DFT results

| Crystal | Space group | Case | Functional | Largest wavenumber from the one-atom partial Hessian (rest of the lattice frozen) [cm-1] | ν̃_E (intermediate-stiffness axis, all other atoms fixed) [cm-1] | Lowest vibrational wavenumber from the single-atom partial Hessian (all other atoms frozen) [cm-1] |
|---|---|---|---|---|---|---|
| alpha-quartz SiO2 | P3221 | B on Si's site next to Mg on Si's site, charge 0, C1 symmetry, atom: the defect's O, with 1 O and 1 Si as neighbours | r2SCAN | 829 | 601 | 225 |
| 4H-SiC | P63mc | C on Si's site next to Sc on Si's site, 4H polytype, charge 0, Cs symmetry, atom: the defect's C, with 3 C as neighbours | r2SCAN | 999 | 807 | 614 |